Calculated properties

## baddeleyite (ZrO2), nearest-neighbor Cl_{O}–Y_{Zr} pair, charge 0, on the O site with 3 Zr at 2.05 to 2.16 Å
r2SCAN meta-GGA results
remark: such values missed their lab check, which had only other elements
initial-state Zr 3d core-level binding energy shift relative to the pristine crystal for an atom 2.8 Å from the defect center: 0.02 eV
initial-state Zr 3d core-level binding energy shift relative to the pristine crystal for an atom 2.9 Å from the defect center: 0.09 eV

## ordered Hf0.5Zr0.5O2 (Pc), nearest-neighbor Ga_{Hf}–N_{O} pair, polar orthorhombic phase, Hf and Zr in alternate (001) planes, charge +2, on the O site with 2 Hf at 2.12 to 2.24 Å and 2 Zr at 2.15 to 2.26 Å
r2SCAN meta-GGA results
remark: such values missed their lab check, which had only other elements
initial-state Zr 3d core-level binding energy shift relative to the pristine crystal for an atom 2.9 Å from the defect center: 0.28 eV
initial-state Hf 4f core-level binding energy shift relative to the pristine crystal for an atom 3.1 Å from the defect center: 0.20 eV
initial-state Zr 3d core-level binding energy shift relative to the pristine crystal for an atom 3.3 Å from the defect center: 0.10 eV
initial-state Zr 3d core-level binding energy shift relative to the pristine crystal for an atom 3.6 Å from the defect center: 0.33 eV
initial-state Zr 3d core-level binding energy shift relative to the pristine crystal for an atom 3.7 Å from the defect center: 0.69 eV
initial-state Zr 3d core-level binding energy shift relative to the pristine crystal for an atom 5.5 Å from the defect center: 0.53 eV